r²SCAN molecular dynamics predicts that the recoil ejection of AlF from the surface of F/Al(111) at a coverage of 7.3 atoms/nm² (AlF incl. shared ligands, outward surface-normal recoil of 5.364 eV (one trajectory), 7 Al-Al and 1 F-Al surface bonds, Al 4.69 Å below the top atom, 0.83 nm² cell, 0 K) has a net restoring force F acting on the recoiling AlF at 12.7 fs of 1.99 eV/Å, a net restoring force F acting on the recoiling AlF at 23.1 fs of 2.17 eV/Å, a net restoring force F acting on the recoiling AlF at 37.01 fs of 1.77 eV/Å, a net restoring force F acting on the recoiling AlF at 53.89 fs of 1.50 eV/Å, a net restoring force F acting on the recoiling AlF at 74.13 fs of 0.96 eV/Å and a net restoring force F acting on the recoiling AlF at 97.78 fs of 0.80 eV/Å.